First-principles data

Calculations on a surface Ta atom (bonded to 9 Ta, and to O and N of the adsorbate; 0.2 Å above the adsorbate-free surface's top heavy atom) beside reacted NO (split into N (on Ta) and O (on Ta)) on clean Ta(110) (coverage 0.81 per nm²) with r2SCAN+rVV10 (remark: other products may be lower) yield a minimum bond distance r_min(Ta–Ta) of 2.76 Å, a maximum bond distance r_max(Ta–Ta) of 3.38 Å, a r(Ta_surf–O_ads) of 1.99 Å and a r(Ta_surf–N_ads) of 2.01 Å.